According to r²SCAN+rVV10, the KTaO3 (110)/LaRhO3 (001) interface has a work of separation of 3.00 J/m², a shortest distance across of 2.01 Å and an interface dipole of 0.503 eV.

According to r²SCAN+rVV10, the TiO2 (100) (P42/mnm)/monoclinic ZrO2 (110) interface has a work of separation of 1.17 J/m², a shortest distance across of 1.84 Å and an interface dipole of 1.36 eV.

At the r²SCAN+rVV10 level, the Zn2SnO4 (010) [spinel (110)]/cubic SrZrO3 (110) interface shows a work of separation of 2.10 J/m², a shortest distance across of 1.98 Å and an interface dipole of -0.199 eV.

At the r²SCAN+rVV10 level, the Sb (0001)/La2SiO5 (100) interface (remark: this method failed a lab check: work of separation) shows a work of separation of 0.379 J/m².

According to r²SCAN+rVV10, the In (110)/LaBr3 (10-10) interface (remark: this method failed a lab check: work of separation) has a work of separation of 0.205 J/m².

At the r²SCAN+rVV10 level, the InP (100)/Al4CO4 (010) interface shows a work of separation of 1.27 J/m², a shortest distance across of 2.17 Å and an interface dipole of 0.775 eV.

According to r²SCAN+rVV10, the cubic ZnS (110)/Dy2O3 (110) interface has a work of separation of 1.48 J/m², a shortest distance across of 1.94 Å and an interface dipole of 2.62 eV.

According to r²SCAN+rVV10, the KZnF3 (110)/Sb2Se3 (100) interface has a work of separation of 0.425 J/m², a shortest distance across of 2.69 Å and an interface dipole of 0.615 eV.

According to r²SCAN+rVV10, the BaSnO3 (100)/BaZrO3 (110) interface, fit 3 has a work of separation of 1.56 J/m², a shortest distance across of 1.95 Å and an interface dipole of -0.214 eV.

According to r²SCAN+rVV10, the SnO2 (101)/monoclinic ZrO2 (110) interface has a work of separation of 1.62 J/m², a shortest distance across of 2.01 Å and an interface dipole of 1.67 eV.

According to r²SCAN+rVV10, Fm-3m Cu(100) on Fm-3m ScS(100) has a work of separation of 1.63 J/m², a shortest distance across of 2.40 Å and a contact potential of 1.86 eV.

At the r²SCAN+rVV10 level, the LaS (100)/Zr (0001) interface shows a work of separation of 1.87 J/m², a shortest distance across of 2.66 Å and a contact potential of -2.41 eV.

According to r²SCAN+rVV10, the TiC (100)/Cu (100) interface, fit 3 has a work of separation of 2.71 J/m², a shortest distance across of 1.95 Å and a contact potential of 0.00495 eV.

At the r²SCAN+rVV10 level, P6/mmm ZrB2(10-11) on P21/c ZrO2(11-1) (remark: this method failed a lab check: work of separation) shows a work of separation of 1.68 J/m².

At the r²SCAN+rVV10 level, the HfS2 (0001)/InGaP2 (100) [zincblende (110)] interface shows a work of separation of 0.247 J/m², a shortest distance across of 3.14 Å and an interface dipole of 0.119 eV.

At the r²SCAN+rVV10 level, the LuS (100)/AlGaN2 (100) [wurtzite (11-20)] interface (remark: this method failed a lab check: work of separation) shows a work of separation of 2.33 J/m².

At the r²SCAN+rVV10 level, P-3m1 PtSe2(0001) on P-3m1 MgBr2(0001) (remark: this method failed a lab check: work of separation) shows a work of separation of 0.253 J/m².

According to r²SCAN+rVV10, the MgAl2O4 (111)/Sr3V2O8 (0001) interface has a work of separation of 2.73 J/m², a shortest distance across of 1.85 Å and an interface dipole of 0.876 eV.

According to r²SCAN+rVV10, Fm-3m VH2(111) on Fm-3m K2Te(111) (remark: this method failed a lab check: work of separation) has a work of separation of 0.256 J/m².

At the r²SCAN+rVV10 level, the BeO (10-10)/AlN (10-10) interface shows a work of separation of 1.25 J/m², a shortest distance across of 1.69 Å and an interface dipole of -0.204 eV.

According to r²SCAN+rVV10, Fm-3m Li2Te(110) on Pm-3m TlCl(110) has a work of separation of 0.485 J/m², a shortest distance across of 2.35 Å and an interface dipole of 0.964 eV.

According to r²SCAN+rVV10, Pm-3m VIr3(100) on Pm-3m Cu3Au(100), fit 2 has a work of separation of 5.42 J/m², a shortest distance across of 2.63 Å and a contact potential of 0.671 eV.

According to r²SCAN+rVV10, the NiAl (110)/InGaO3 (0001) interface, fit 2 (remark: this method failed a lab check: work of separation) has a work of separation of 1.87 J/m².

At the r²SCAN+rVV10 level, the ZnSe (100)/YCuS2 (100) interface shows a work of separation of 0.545 J/m², a shortest distance across of 2.30 Å and an interface dipole of 0.0237 eV.